Computed values

MgMnCoPt (F-43m), on the lattice of MgMnRhPt | HSE06 | calculated energy band gap 0.00 eV
nitrogen (C2/c), at 4 GPa | rev-vdW-DF2 (remark: doubtful) | electron effective mass m* 1.61 m_0
Zr3CrSe6 (R-3) | HSE06 | highest spin moment of any atom 3.897 Bohr magnetons
Sr3Ag2Zn2P4 (P-3m1), +2.4% biaxial strain in the (10-10) plane | PBEsol | DOS near EF (about ±0.4 eV) 0.105 states/eV per atom | energy difference ΔE with respect to the unstrained lattice 9.005 meV/atom | average in-plane stress (tensile positive) 2.775 GPa
MgSiO3 (Pbca), +4.5% shear strain between [010] and [001] | DSH | calculated energy band gap 8.79 eV [measured: unstrained MgSiO3 (enstatite, Pbca): band gap 8.8 eV (300 K, normal-incidence specular reflectance)]
Ru2Al3 (I4/mmm) | BEEF-vdW | DOS near EF (about ±0.2 eV) 0.262 states/eV per atom
rubidium hexafluoroscandate (Fm-3m) | r2SCAN | calculated minimum direct band gap 7.061 eV
magnesium gallate (R3m) | PBEsol | heat of formation -2.23 eV per atom
Zr2AgAuCd4 (Amm2) | HSE06 | heat of formation -0.17 eV per atom
Y3PtCd2 (P-3m1) | LAK | DOS near EF (about ±0.2 eV) 0.563 states/eV per atom
Pb2In2S3Po2 (P-3m1) | rVV10 | unit-cell parameter a 4.254 Å | unit-cell edge length c 16.83 Å | ρ_calc 7.289 g cm⁻³ | mean nearest-neighbor separation 2.993 Å
Co4Ni3Cu (P2/m) | r2SCAN | magnetization M 1.17 μB per atom